Computed values

compound, case, method, remark, quadrupole coupling C_Q of ¹⁷O [MHz]
low-density non-crystalline InGaZnO4 (mass density 4.75 g/cm³), "O atom (bonded to 2 In and 2 Zn; 2.68 Å from the defect) at an O vacancy (charge 0; the missing O was bonded to 3 In and 1 Ga; nearest metals In at 2.0 Å, Ga at 2.0 Å, In at 2.2 Å, In at 2.5 Å and Zn at 3.5 Å)", LAK on r²SCAN geometries, such values missed their lab check; a learned potential made the glass, -2.96